Simulation summary

1. CaAg2Se4 (space group I41/a), at 1 GPa: PBEsol reflectance R at λ = 589 nm 49.86 %, real refractive index (589 nm) 2.042, extinction coefficient κ (λ = 589 nm) 2.653, real refractive index (193 nm) 1.613, extinction coefficient κ (λ = 193 nm) 1.773